We ran r2SCAN+rVV10 on N substituting for O (site 3 of 3) in NaCr3O8 (C2/m) (1 in 24) and found that its total spin magnetic moment of the cell is 8 Bohr magnetons and its maximum local spin moment is 2.357 Bohr magnetons.
We ran DFT-LDA on Mo substituting for Cr (4-fold site) in MgCr5Se8 (I-4m2) (1 in 10) and found that its total spin magnetic moment of the cell is 31.92 Bohr magnetons and its maximum local spin moment is 3.945 Bohr magnetons.